Pb<sub>4</sub>I<sub>7</sub>Br (space group No. 156) was studied in r²SCAN+rVV10, where its per-atom electron population of the occupied Pb(6s) states equals 2.0, its centroid of the occupied Pb 6s PDOS (E<sub>VBM</sub> = 0) equals -6.89 eV, its per-atom electron population of the occupied Pb(6p) states equals 1.6, its per-atom electron population of the occupied I(5p) states equals 5.3, its centroid of the occupied I 5p PDOS (E<sub>VBM</sub> = 0) equals -1.53 eV and its per-atom electron population of the occupied Br(4p) states equals 5.4.
BaV<sub>6</sub>S<sub>8</sub> (space group No. 148) was studied in r2SCAN, where its per-atom electron population of the occupied Ba(5p) states equals 6.0, its DOS-weighted average of E − E<sub>F</sub> over occupied Ba 5p states equals -13.29 eV, its per-atom electron population of the occupied V(3d) states equals 3.8, its DOS-weighted average of E − E<sub>F</sub> over occupied V 3d states equals -2.08 eV, its per-atom electron population of the occupied S(3p) states equals 4.8 and its DOS-weighted average of E − E<sub>F</sub> over occupied S 3p states equals -3.91 eV.
Within r²SCAN+U+rVV10, CrO(AsO<sub>4</sub>) (space group No. 14) is found to have a per-atom electron population of the occupied O(2p) states of 4.8 and a centroid of the occupied O 2p PDOS (E<sub>VBM</sub> = 0) of -3.08 eV.
Within r2SCAN, Nb5AlSn2 (space group I4/mcm) is found to have a per-atom electron population of the occupied Nb(4d) states of 4.3, a DOS-weighted average of E − E<sub>F</sub> over occupied Nb 4d states of -2.00 eV, a per-atom electron population of the occupied Al(3p) states of 2.2, a DOS-weighted average of E − E<sub>F</sub> over occupied Al 3p states of -2.92 eV, a per-atom electron population of the occupied Sn(5s) states of 1.2 and a DOS-weighted average of E − E<sub>F</sub> over occupied Sn 5s states of -8.34 eV.
Within r2SCAN, Ti2Ni9Al (space group P4/mmm) is found to have a per-atom electron population of the occupied Ti(3d) states of 3.0, a DOS-weighted average of E − E<sub>F</sub> over occupied Ti 3d states of -2.76 eV, a per-atom electron population of the occupied Ni(3d) states of 8.9, a DOS-weighted average of E − E<sub>F</sub> over occupied Ni 3d states of -2.06 eV, a per-atom electron population of the occupied Al(3p) states of 2.5 and a DOS-weighted average of E − E<sub>F</sub> over occupied Al 3p states of -4.30 eV.
Within r²SCAN+rVV10, Ag<sub>4</sub>HfSe<sub>4</sub> (space group No. 121) is found to have a per-atom electron population of the occupied Ag(4d) states of 9.8, a centroid of the occupied Ag 4d PDOS (E<sub>VBM</sub> = 0) of -3.52 eV, a per-atom electron population of the occupied Hf(5d) states of 3.0, a per-atom electron population of the occupied Se(4p) states of 4.7 and a centroid of the occupied Se 4p PDOS (E<sub>VBM</sub> = 0) of -2.83 eV.
Pt<sub>4</sub>Ge<sub>3</sub>Si (space group No. 6) was studied in r2SCAN, where its per-atom electron population of the occupied Si(3p) states equals 2.7 and its DOS-weighted average of E − E<sub>F</sub> over occupied Si 3p states equals -5.08 eV.
BaAu<sub>4</sub>Ga<sub>4</sub> (space group No. 137) was studied in r2SCAN, where its per-atom electron population of the occupied Ba(5p) states equals 6.0, its DOS-weighted average of E − E<sub>F</sub> over occupied Ba 5p states equals -13.81 eV, its per-atom electron population of the occupied Au(5d) states equals 9.6, its DOS-weighted average of E − E<sub>F</sub> over occupied Au 5d states equals -5.07 eV, its per-atom electron population of the occupied Ga(4s) states equals 1.4 and its DOS-weighted average of E − E<sub>F</sub> over occupied Ga 4s states equals -6.31 eV.
Within r2SCAN, Co<sub>7</sub>Al<sub>12</sub> (space group No. 2) is found to have a per-atom electron population of the occupied Co(3d) states of 8.1, a DOS-weighted average of E − E<sub>F</sub> over occupied Co 3d states of -1.83 eV, a per-atom electron population of the occupied Al(3p) states of 2.2 and a DOS-weighted average of E − E<sub>F</sub> over occupied Al 3p states of -4.14 eV.
Within r2SCAN, ZrCo<sub>8</sub>Zn<sub>3</sub> (space group No. 156) is found to have a per-atom electron population of the occupied Zr(4d) states of 3.5, a DOS-weighted average of E − E<sub>F</sub> over occupied Zr 4d states of -2.74 eV, a per-atom electron population of the occupied Co(3d) states of 7.8, a DOS-weighted average of E − E<sub>F</sub> over occupied Co 3d states of -2.79 eV, a per-atom electron population of the occupied Zn(3d) states of 10 and a DOS-weighted average of E − E<sub>F</sub> over occupied Zn 3d states of -7.42 eV.
Cs<sub>4</sub>AtCl<sub>3</sub> (space group No. 65) was studied in r²SCAN+rVV10, where its per-atom electron population of the occupied Cs(5p) states equals 6.0, its centroid of the occupied Cs 5p PDOS (E<sub>VBM</sub> = 0) equals -7.00 eV, its per-atom electron population of the occupied At(6p) states equals 5.7, its centroid of the occupied At 6p PDOS (E<sub>VBM</sub> = 0) equals -0.32 eV, its per-atom electron population of the occupied Cl(3p) states equals 5.8 and its centroid of the occupied Cl 3p PDOS (E<sub>VBM</sub> = 0) equals -1.30 eV.
ScMn2 (space group Cmcm) was studied in r2SCAN, where its per-atom electron population of the occupied Sc(3d) states equals 2.0, its DOS-weighted average of E − E<sub>F</sub> over occupied Sc 3d states equals -1.44 eV, its per-atom electron population of the occupied Mn(3d) states equals 5.7 and its DOS-weighted average of E − E<sub>F</sub> over occupied Mn 3d states equals -2.90 eV.
Within r2SCAN, Ti8Co2PdSb4 (space group I-42m) is found to have a per-atom electron population of the occupied Sb(5s) states of 1.6, a DOS-weighted average of E − E<sub>F</sub> over occupied Sb 5s states of -10.30 eV, a per-atom electron population of the occupied Sb(5p) states of 3.8 and a DOS-weighted average of E − E<sub>F</sub> over occupied Sb 5p states of -3.64 eV.
Within r²SCAN+rVV10, CsHgI (space group No. 164) is found to have a per-atom electron population of the occupied Cs(5p) states of 6.0, a centroid of the occupied Cs 5p PDOS (E<sub>VBM</sub> = 0) of -7.78 eV, a per-atom electron population of the occupied Hg(5d) states of 10, a centroid of the occupied Hg 5d PDOS (E<sub>VBM</sub> = 0) of -5.20 eV, a per-atom electron population of the occupied I(5p) states of 5.8 and a centroid of the occupied I 5p PDOS (E<sub>VBM</sub> = 0) of -1.17 eV.
MgGaSn2 (space group P4/mmm) was studied in r2SCAN, where its per-atom electron population of the occupied Ga(4s) states equals 1.5, its DOS-weighted average of E − E<sub>F</sub> over occupied Ga 4s states equals -5.22 eV, its per-atom electron population of the occupied Ga(4p) states equals 2.0, its DOS-weighted average of E − E<sub>F</sub> over occupied Ga 4p states equals -3.95 eV, its per-atom electron population of the occupied Sn(5s) states equals 1.6 and its DOS-weighted average of E − E<sub>F</sub> over occupied Sn 5s states equals -6.80 eV.
Within r2SCAN, RbMgCdF<sub>6</sub> (space group No. 12) is found to have a per-atom electron population of the occupied Rb(4p) states of 6.0, a centroid of the occupied Rb 4p PDOS (E<sub>VBM</sub> = 0) of -7.22 eV, a per-atom electron population of the occupied Cd(4d) states of 9.9, a centroid of the occupied Cd 4d PDOS (E<sub>VBM</sub> = 0) of -4.82 eV, a per-atom electron population of the occupied F(2p) states of 5.7 and a centroid of the occupied F 2p PDOS (E<sub>VBM</sub> = 0) of -1.98 eV.